Calculated properties

formula, space group, system, method, remark, result
TiPd4Al3, "R-3m, rhombohedral", "(11-20) surface plane, 4.3 Å film", HSE06, -, DOS within ~0.2 eV of E_F 0.572 states/eV per atom
BaSrTl2I6, "R3, rhombohedral", -, r²SCAN, -, heat of formation -1.63 eV per atom
WFePt2, "P4/mmm, tetragonal", "(110) surface plane, 3.8 Å film", r²SCAN, -, DOS within ~0.2 eV of E_F 0.690 states/eV per atom; maximum atom-resolved spin moment 3.355 Bohr magnetons
Sr2Pt4Ga3As, "C222, orthorhombic", -, r²SCAN, -, c lattice constant 9.963 Å
CsO3, "P2_1/c, monoclinic", "(010) surface plane, 9.0 Å film", SOGGA, doubtful: the cell's symmetry or starting geometry may have kept it from a lower structure, DOS within ~0.2 eV of E_F 0.666 states/eV per atom
Hf2ZrSnS8, "C2/m, monoclinic", "two-dimensional (2D) nanosheet, 2 layers", rVV10, -, effective mass of electrons 0.37 m_0
SrAg5In, -, "(100) film, about 7 Å thick, with Li for the outermost Ag", HSEsol+SOC, -, theoretical band gap 0.00 eV
HfGe2, "C2/c, monoclinic", "Sb_Ge (8-fold site), 1 in 20", r²SCAN, -, DOS within ~0.4 eV of E_F 0.309 states/eV per atom